Calculated properties

## Hf2WVO8 (hafnium tungsten vanadium oxide) (C2/m), (001) plane strained biaxially by -3%
PBE results
lattice parameter a: 9.317 angstrom
lattice parameter b: 6.080 angstrom
c-axis lattice parameter: 4.974 angstrom
ρ_calc: 8.482 g/cc
avg. NN distance rNN: 1.994 angstrom
d_min(W–first shell): 1.949 angstrom

## Na2Cr3BiO8 (sodium chromium bismuth oxide) (R-3m)
PBE+U results
lattice parameter a: 6.209 angstrom
c-axis lattice parameter: 15.93 angstrom